Simulation summary

According to ωB97M-V with measured sublimation enthalpies and rev-vdW-DF2's formation energy of the solid, the overall reaction TiBr4(g) + 4 SiH2Cl2(g) = TiSi2(s) + 2 SiBr2(g) + 8 HCl(g) (remark: this method missed its lab check) has an enthalpy change of the reaction at 298 K of 7.84 eV.